DFT results

Task: estimate the SevenNet-0 (machine-learned potential) result for VPt5 (Cmmm, orthorhombic).
Answer: bulk modulus B 228 GPa

Q: What does DFT (PBEsol) give for K2BiF6 (P-3m1, trigonal)?
A: The bulk modulus B is 25 GPa.

Task: estimate the DFT (LDA) result for Ca2AsI (R-3m, rhombohedral).
Answer: bulk modulus B 38 GPa

Q: What does PET-OMat-S (machine-learned potential) give for TiCoIrAl (Pmmm, orthorhombic)?
A: The bulk modulus B is 187 GPa.

Task: estimate the hybrid DFT (HSE06) result for SrNiSn2Si (I4mm, tetragonal).
Answer: bulk modulus B 74 GPa

Task: estimate the HSE03 result for Pd2AgZn (P4/mmm, tetragonal).
Answer: bulk modulus B 129 GPa

Q: What does DFT (PBEsol) give for CaY2InC (P4/mmm)?
A: The bulk modulus B is 68 GPa.

Task: estimate the SevenNet-0 (machine-learned potential) result for Zr3Si4C7 (R3m).
Answer: bulk modulus B 187 GPa

Q: What does hybrid DFT (HSE06) give for TaTi2W3 (P4/mmm, tetragonal)?
A: The bulk modulus B is 225 GPa.

Q: What does hybrid DFT (HSE06) give for AgCu (R-3m, rhombohedral)?
A: The bulk modulus B is 102 GPa.

Task: estimate the SevenNet-l3i5 (machine-learned potential) result for Sr2CdO3 (Imm2).
Answer: bulk modulus B 72 GPa

Task: estimate the DFT (PBEsol) result for Al2Ru (P4/mmm, tetragonal).
Answer: bulk modulus B 168 GPa

Task: estimate the PET-OMat-S (machine-learned potential) result for Pd5AgTe (P4/mmm).
Answer: bulk modulus B 126 GPa

Task: estimate the MACE-MPA-0 (machine-learned potential) result for TaW2Ti2 (I4/mmm).
Answer: bulk modulus B 120 GPa

Q: What does DFT (r2SCAN) give for CaLa2HfO6 (R3, rhombohedral)?
A: The bulk modulus B is 115 GPa.

Task: estimate the DFT (PBEsol) result for sodium hexafluorostannate (P-31m, trigonal).
Answer: bulk modulus B 42 GPa

Q: What does DFT (PBEsol) give for PdCuAsO (P4/nmm, tetragonal)?
A: The bulk modulus B is 98 GPa.

Q: What does PET-OMat-S (machine-learned potential) give for Ti2NAs (P6_3/mmc, hexagonal)?
A: The bulk modulus B is 178 GPa.

Q: What does DFT (PBEsol) give for CdHgTe2 (I-42d, tetragonal)?
A: The bulk modulus B is 42 GPa.

Task: estimate the MACE-MPA-0 (machine-learned potential) result for Y3Ag4InS8 (C2/m).
Answer: bulk modulus B 49 GPa

Q: What does MACE-MPA-0+D3(BJ) (machine-learned potential) give for HfZrNiS4 (Cm, monoclinic)?
A: The bulk modulus B is 92 GPa.

Q: What does SevenNet-l3i5 (machine-learned potential) give for CaPtGa (P6_3/mmc, hexagonal)?
A: The bulk modulus B is 60 GPa.

Q: What does DFT (PBEsol) give for ZrTiNbN3 (Imm2, orthorhombic)?
A: The bulk modulus B is 293 GPa.

Q: What does DFT (PBEsol) give for lonsdaleite (C) (P63/mmc)?
A: The bulk modulus B is 451 GPa.
As measured, C (diamond, Fd-3m) has a bulk modulus of 440 GPa.